Task: estimate the r2SCAN+rVV10 result for the monoclinic FeSbSe (001) surface in P2₁/c (no spin).
Answer: E_surf 1.26 J/m²

Task: estimate the r²SCAN result for the (001) surface of Mg3Ag2 in I4/mmm.
Answer: E_surf 0.78 J/m²

Task: estimate the r²SCAN result for the orthorhombic CoMn₆Ru (110) surface in Cmmm.
Answer: E_surf 2.31 J/m²

Task: estimate the r²SCAN result for the (11-1) surface of ZnMo2O7 in P21.
Answer: E_surf 0.29 J/m²

Task: estimate the r²SCAN result for the (021) surface of Hf3InO in Cmcm.
Answer: E_surf 1.54 J/m²

Q: What does r2SCAN+rVV10 give for the tetragonal In₄MgNi (102) surface in I4/mcm (no spin)?
A: The E_surf is 0.81 J/m².

Task: estimate the r²SCAN result for the (105) surface of Ba2MnCd2As2O2 in I4/mmm.
Answer: E_surf 0.52 J/m²

Q: What does r²SCAN give for the (0001) surface of ZnGeTeO6 in P312?
A: The E_surf is 0.60 J/m².

Q: What does r2SCAN+rVV10 give for the 3R-CaSi₂ (10-11) surface in R-3m?
A: The E_surf is 1.16 J/m².

Q: What does r²SCAN give for the orthorhombic B₃Cr₂ (111) surface in Cmcm?
A: The E_surf is 2.45 J/m².

Task: estimate the r²SCAN result for the (112) surface of Nd3Rh7Sb4 in C2/m.
Answer: E_surf 1.15 J/m²

Task: estimate the r²SCAN result for the trigonal As₃CsO₈ (0001) surface in P-3 (remark: may be polar).
Answer: E_surf 1.22 J/m²

Q: What does r2SCAN+U give for the rocksalt NiO (100) surface?
A: The E_surf is 1.14 J/m².

Q: What does r²SCAN give for the (010) surface of Er3Pt in Pnma?
A: The E_surf is 1.11 J/m².

Task: estimate the r²SCAN result for the orthorhombic AlAs₃Ca₃ (001) surface in Pnma.
Answer: E_surf 0.63 J/m²

Q: What does r²SCAN give for the (20-21) surface of Hf3N in P6322?
A: The E_surf is 2.41 J/m².

Q: What does r²SCAN give for the monoclinic BiO₄Y (11-1) surface in P2/c?
A: The E_surf is 0.88 J/m².

Q: What does r²SCAN give for the orthorhombic In₆LaNi₃ (012) surface in Pmmn (no spin)?
A: The E_surf is 1.03 J/m².

Task: estimate the r2SCAN+rVV10 result for the (01-12) surface of Bi3GeSe6 in R3.
Answer: E_surf 0.27 J/m²

Task: estimate the r²SCAN result for the (01-12) surface of NiPtF6 in R-3 (remark: may be polar).
Answer: E_surf 1.10 J/m²

Task: estimate the r²SCAN result for the tetragonal CaCoN (101) surface in P4₂/mmc.
Answer: E_surf 1.37 J/m²

Task: estimate the r2SCAN+rVV10 result for the monoclinic Bi₄P₆Se₁₈ (001) surface in P2₁/c.
Answer: E_surf 0.29 J/m²

Task: estimate the r²SCAN result for the tetragonal AlGaPd₆ (100) surface in P4/mmm.
Answer: E_surf 1.52 J/m²

Q: What does r²SCAN give for the monoclinic N₅Th₆ (10-1) surface in C2/m?
A: The E_surf is 1.13 J/m².